clean Ru(0001) surface, (benzene)(1,3-cyclohexadiene)ruthenium adsorbed, 1.01 nm² periodic slab model by r2SCAN+rVV10 (remark: crowded by its periodic images; the adsorbed molecule has a nearly broken bond) → E_ads of the molecule (negative = bound) -4.02 eV
amorphous Si3N4 with 4.3×10¹⁴ cm⁻² NH2 and 4.3×10¹⁴ cm⁻² NH, tetrakis(dimethylamido)hafnium adsorbed on a full inhibitor layer of benzotriazole (bound by benzotriazole + NH2* → C6H4N3* + NH3; 3.4 per nm²), 1.16 nm² periodic slab model by rev-vdW-DF2//r2SCAN+rVV10 (remark: not checked against measurements; one patch of a glass that a learned potential made; the slab has a lower form) → E_ads of the molecule (negative = bound) -0.61 eV
a-SiO2 with a surface OH coverage of 4.1 per nm², triethylaluminium adsorbed on a full inhibitor layer of (dimethylamino)trimethylsilane (bound by SiMe3(NMe2) + H* → SiC3H9* + C2H7N; 2.8 per nm²), 1.45 nm² periodic slab model by r2SCAN+rVV10 (remark: not checked against measurements; one patch of a glass that a learned potential made; the slab has a lower form) → E_ads of the molecule (negative = bound) -0.70 eV
a-HfO2 with a surface OH coverage of 6.7 per nm², methoxo(methyl)bis(methylcyclopentadienyl)hafnium adsorbed on a full inhibitor layer of (dimethylamino)trimethylsilane (bound by SiMe3(NMe2) + H* → SiC3H9* + C2H7N; 2.5 per nm²), less one molecule per cell,, 1.19 nm² periodic slab model by optB88-vdW//r2SCAN+rVV10 (remark: not checked against measurements; one patch of a glass that a learned potential made) → E_ads of the molecule (negative = bound) -1.42 eV
a-Al2O3 with a surface OH coverage of 7.2 per nm², hexafluoroacetylacetone (enol) adsorbed, 1.11 nm² periodic slab model by rev-vdW-DF2//r2SCAN+rVV10 (remark: not checked against measurements; one patch of a glass that a learned potential made; the slab has a lower form) → E_ads of the molecule (negative = bound) -1.18 eV
clean TiN(100) surface, tetrakis(dimethylamido)hafnium adsorbed on a full inhibitor layer of acetylacetone (enol) (bound by Hacac → C5H7O2* + ½ H2; 3.4 per nm²), less one molecule per cell,, 1.78 nm² periodic slab model by rev-vdW-DF2//r2SCAN+rVV10 (remark: not checked against measurements) → E_ads of the molecule (negative = bound) -0.52 eV
bare Mo(110), (diisopropylamino)silane adsorbed on a full inhibitor layer of (dimethylamino)trimethylsilane (bound by SiMe3(NMe2) → SiC5H14N* + ½ H2; 2.0 per nm²), 1.54 nm² cell by r2SCAN+rVV10 (remark: not checked against measurements; its electronic state is in doubt) → E_ads of the molecule (negative = bound) -0.41 eV
amorphous TiO2 with 4.1 OH per nm², MoO2Cl2 adsorbed on a full inhibitor layer of acetic acid (bound by AcOH + OH* → C2H3O2* + H2O; 4.1 per nm²), less one molecule per cell,, 1.46 nm² cell by rev-vdW-DF2//r2SCAN+rVV10 (remark: not checked against measurements; one patch of a glass that a learned potential made) → E_ads of the molecule (negative = bound) -0.76 eV
clean W(110) surface, HfCl4 adsorbed, 1.13 nm² periodic slab model by RPBE//r2SCAN+rVV10 (remark: not checked against measurements) → E_ads of the molecule (negative = bound) -1.12 eV
clean Cu(111) surface, (dimethylamino)trimethylsilane adsorbed, 0.88 nm² periodic slab model by rev-vdW-DF2//r2SCAN+rVV10 (remark: this method missed its lab check on desorption) → E_ads of the molecule (negative = bound) -0.66 eV